DFT results

Q: What does PET-OMat-S (machine-learned potential) give for NiCoPd3Al (P-6m2)?
A: The lowest ω_opt(Γ) (< 0 if imaginary) is -73.33 1/cm.

Q: What does GFN1-xTB (tight binding) give for In3BP4 (R3m)?
A: The lowest ω_opt(Γ) (< 0 if imaginary) is 31.67 1/cm.

Task: estimate the r2SCAN+D3(BJ) result for C5H11NO2 (P21/c) (at 4 GPa).
Answer: lowest ω_opt(Γ) (< 0 if imaginary) 57.34 1/cm

Task: estimate the PET-OMat-S (machine-learned potential) result for UIr3B2 (P6/mmm) (uniaxial strain ε = +1.5% along [0001]).
Answer: lowest ω_opt(Γ) (< 0 if imaginary) 57.52 1/cm

Task: estimate the optB88-vdW result for filled β-cristobalite-type CsTaN2 (Fd-3m).
Answer: lowest ω_opt(Γ) (< 0 if imaginary) -124.8 1/cm

Q: What does SevenNet-l3i5 (machine-learned potential) give for CaRhBr6 (R-3)?
A: The lowest ω_opt(Γ) (< 0 if imaginary) is 51.04 1/cm.

Task: estimate the MACE-MPA-0 (machine-learned potential) result for Mn2PtIn3 (P4/mmm).
Answer: lowest ω_opt(Γ) (< 0 if imaginary) 47.90 1/cm

Q: What does PET-OMat-S (machine-learned potential) give for Ca4Ir2NiPtN4 (Fmmm)?
A: The lowest ω_opt(Γ) (< 0 if imaginary) is 62.96 1/cm.

Task: estimate the PET-OMAD-S (machine-learned potential) result for K2SrPbI6 (Fm-3m).
Answer: lowest ω_opt(Γ) (< 0 if imaginary) -51.63 1/cm

Q: What does HISS give for NbAgCu4 (F-43m)?
A: The lowest ω_opt(Γ) (< 0 if imaginary) is 96.68 1/cm.

Task: estimate the r2SCAN+D3(BJ) result for C5H5BrClN (Pca2_1) (external pressure of 0.5 GPa).
Answer: lowest ω_opt(Γ) (< 0 if imaginary) 14.82 1/cm

Q: What does MACE-MPA-0 (machine-learned potential) give for V5Ru2Fe (I4/mmm)?
A: The lowest ω_opt(Γ) (< 0 if imaginary) is 146.0 1/cm.

Task: estimate the MACE-MPA-0 (machine-learned potential) result for CsGeSbBr6 (P312).
Answer: lowest ω_opt(Γ) (< 0 if imaginary) -37.64 1/cm

Q: What does PET-MAD-S 1.6 (machine-learned potential) give for Pb3GeS4 (Pmn2_1)?
A: The lowest ω_opt(Γ) (< 0 if imaginary) is -115.0 1/cm.

Q: What does rVV10 give for CSe2 (Cmce)?
A: The lowest ω_opt(Γ) (< 0 if imaginary) is 32.50 1/cm.

Q: What does PET-OMAD-S (machine-learned potential) give for γ-Li3PO4 (biaxially strained by +3% in the (010) plane)?
A: The lowest ω_opt(Γ) (< 0 if imaginary) is 80.06 1/cm.

Q: What does EAM (force field) give for ZrPd8 (I4/mmm)?
A: The lowest ω_opt(Γ) (< 0 if imaginary) is 86.95 1/cm.

Q: What does DFT (PBEsol) give for Fr4MgP2 (R-3m)?
A: The lowest ω_opt(Γ) (< 0 if imaginary) is 24.59 1/cm.

Q: What does DFT (PBEsol) give for ScInGe (Cmcm)?
A: The lowest ω_opt(Γ) (< 0 if imaginary) is 58.42 1/cm.

Q: What does DFT (PBEsol) give for Zr3CoBi (P21/m)?
A: The lowest ω_opt(Γ) (< 0 if imaginary) is 55.39 1/cm.

Task: estimate the r2SCAN+D3(BJ) result for C4H3BrN2 (P2_1/c) (external pressure of 4 GPa).
Answer: lowest ω_opt(Γ) (< 0 if imaginary) 36.64 1/cm

Task: estimate the PET-MAD-S 1.6 (machine-learned potential) result for Mg3Zn3S2Se4 (P3m1).
Answer: lowest ω_opt(Γ) (< 0 if imaginary) 33.78 1/cm

Q: What does DFT (PBEsol) give for Hg3Mg5S7Se (P3m1)?
A: The lowest ω_opt(Γ) (< 0 if imaginary) is 16.98 1/cm.

Task: estimate the MACE-MPA-0 (machine-learned potential) result for rock-salt ScN (Fm-3m) (+1% biaxial strain in the (001) plane).
Answer: lowest ω_opt(Γ) (< 0 if imaginary) 261.4 1/cm